DFT results

[HSE06 ΔSCF on r²SCAN+rVV10 geometries] surface-hydroxylated (0001) α-Al₂O₃ (areal density of bridging OH = 15.3 nm⁻²), surface O atom (bonded to 2 Al, and to Si of the adsorbate; level with the adsorbate-free surface's top heavy atom; one of 3 alike) beside the adsorbed product of the step O-H* + (O)2SiHCl* → (O)3SiH* + HCl (earlier: SiHCl3 binds at O-H and loses Cl as HCl, then the grafted group loses Cl as HCl to another O-H), coverage 0.73 per nm² (remark: its lab check passed, but had no case like this; the product may have lower forms): O 1s binding energy (referenced to the vacuum level of the adsorbate-free surface, calibrated to one measured line) = 534.87 eV, O 1s chemical shift referenced to the substrate's own O 1s line = 0.72 eV
[PBEsol ΔSCF on r²SCAN+rVV10 geometries] hydroxylated wurtzite ZnO(0001) with a bridging OH density of 5.6 × 10¹⁴ cm⁻², surface O atom (bonded to 2 Zn, and to Zn of the adsorbate; 0.3 Å above the adsorbate-free surface's top heavy atom) beside the adsorbed product of the step O-ZnEt* + OH → O-Zn(OH)* + Et (earlier: ZnEt2 binds at O-H and loses Et as C2H6), coverage 0.92 per nm² (remark: its lab check passed, but had no case like this; the slab has an unscreened polarization field; the slab's own field lowers the top's lines by roughly 0.2 eV against the substrate's; the product may have lower forms): O 1s binding energy (referenced to the vacuum level of the adsorbate-free surface, calibrated to one measured line) = 532.56 eV, O 1s chemical shift referenced to the substrate's own O 1s line = -0.97 eV
[PBEsol ΔSCF on r²SCAN+rVV10 geometries] hydroxylated m-HfO₂(1̄11) surface with terminal OH, bridging OH and H₂O coverages of 2.3, 2.3 and 2.3 nm⁻², O atom (bonded to C, and to Hf of the surface) of intact adsorbed Mo(CO)6, coverage 0.76 per nm² (remark: its lab check passed, but had no case like this): O 1s binding energy (referenced to the vacuum level of the adsorbate-free surface, calibrated to one measured line) = 539.24 eV, O 1s chemical shift referenced to the substrate's own O 1s line = 4.35 eV
[r²SCAN ΔSCF on r²SCAN+rVV10 geometries] amorphous SiO₂ surface at a coverage of 4.1 Si-CH₃ groups per nm², surface O atom (bonded to Si; 4.1 Å below the adsorbate-free surface's top heavy atom) beside intact adsorbed OH, coverage 0.69 per nm² (remark: its lab check passed, but had no case like this; one small patch, and a learned potential made the glass; at best metastable, as a reacted form is lower; a bond of the surface opens; less sure, as electrons probably drifted into a level that the hole pulls down; about the mean of a spin-split line): O 1s binding energy (referenced to the vacuum level of the adsorbate-free surface, calibrated to one measured line) = 538.52 eV, O 1s chemical shift referenced to the substrate's own O 1s line = 1.18 eV, final-state term of ΔE_B(O 1s) relative to the substrate peak = 0.34 eV
[HSE06 ΔSCF on r²SCAN+rVV10 geometries] bare hexagonal La2O3(0001), surface O atom (bonded to 4 La; 0.7 Å below the adsorbate-free surface's top heavy atom) beside reacted SiHMe3 (split into C3H9Si (on O) and H (on La)), coverage 0.83 per nm² (remark: its lab check passed, but had no case like this; other products may be lower; a little less sure, as it converged slowly): O 1s binding energy (referenced to the vacuum level of the adsorbate-free surface, calibrated to one measured line) = 533.08 eV
[r²SCAN ΔSCF on r²SCAN+rVV10 geometries] TiO₂(001) (anatase, hydroxylated, terminal OH at 4.7 nm⁻²), surface O atom (bonded to Ti, and to Zr of the adsorbate; 0.5 Å below the adsorbate-free surface's top heavy atom) beside the adsorbed product of the step O-H* + ZrCl4 → O-ZrCl3* + HCl, coverage 0.78 per nm² (remark: its lab check passed, but had no case like this; the real surface's full reconstruction is left out; the product may have lower forms): O 1s binding energy (referenced to the vacuum level of the adsorbate-free surface, calibrated to one measured line) = 535.76 eV, O 1s chemical shift referenced to the substrate's own O 1s line = 0.11 eV, initial-state contribution to the O 1s core-level shift relative to the substrate peak = -0.23 eV, final-state term of ΔE_B(O 1s) relative to the substrate peak = 0.34 eV